Simulation summary

r2SCAN+rVV10 run on Ta10SeS3 [P4mm] finished: hyperbolic window width = 0.00 eV, average interband contribution to Im(ε) in the 800–2500 nm range = 41
DFT (r2SCAN) run on Zn₉Ru₂Y₃ [Immm] finished: hyperbolic window width = 0.00 eV, average interband contribution to Im(ε) in the 800–2500 nm range = 47
DFT (r2SCAN) run on BaPdPtZn [R3m] finished: hyperbolic window width = 0.00 eV, average interband contribution to Im(ε) in the 800–2500 nm range = 24
r2SCAN+rVV10 run on PtAsS₄ [C2/m] finished: hyperbolic window width = 0.31 eV, average interband contribution to Im(ε) in the 800–2500 nm range = 2.9
DFT (r2SCAN) run on RhPtBi2 [P-3m1] finished: hyperbolic window width = 0.00 eV, average interband contribution to Im(ε) in the 800–2500 nm range = 45
r2SCAN+rVV10 run on Bi₂PdCa [Cmcm] finished: hyperbolic window width = 0.00 eV, average interband contribution to Im(ε) in the 800–2500 nm range = 30
r2SCAN+rVV10 run on Sn₄AuSe₂S [P2/m] finished: hyperbolic window width = 0.00 eV, average interband contribution to Im(ε) in the 800–2500 nm range = 37
DFT (r2SCAN) run on PtAu2Sn2Ge2 [C2/m] finished: hyperbolic window width = 0.00 eV, average interband contribution to Im(ε) in the 800–2500 nm range = 46
DFT (r2SCAN) run on Ir₃Sr₂ [Cmce] finished: hyperbolic window width = 0.38 eV, average interband contribution to Im(ε) in the 800–2500 nm range = 26
DFT (r2SCAN) run on GaMgSr [C2/m] finished: hyperbolic window width = 0.00 eV, average interband contribution to Im(ε) in the 800–2500 nm range = 25
DFT (r2SCAN) run on Pd₄MgSr₂P₃ [P4̄m2] finished: hyperbolic window width = 0.00 eV, average interband contribution to Im(ε) in the 800–2500 nm range = 24
DFT (r2SCAN) run on PtMo₅V₆ [Immm] finished: hyperbolic window width = 0.00 eV, average interband contribution to Im(ε) in the 800–2500 nm range = 69
DFT (r2SCAN) run on GaZn₂Ag₂Mg₄ [P1̄] finished: hyperbolic window width = 0.00 eV, average interband contribution to Im(ε) in the 800–2500 nm range = 67
DFT (r2SCAN) run on ScMg2Au [Cmcm] finished: hyperbolic window width = 0.00 eV, average interband contribution to Im(ε) in the 800–2500 nm range = 44
DFT (r2SCAN) run on Pd₄Ca₂GeSi [P3̄m1] finished: hyperbolic window width = 0.00 eV, average interband contribution to Im(ε) in the 800–2500 nm range = 15
DFT (r2SCAN) run on Pd₃Ca₂Sb₄ [I4/mmm] finished: hyperbolic window width = 0.00 eV, average interband contribution to Im(ε) in the 800–2500 nm range = 37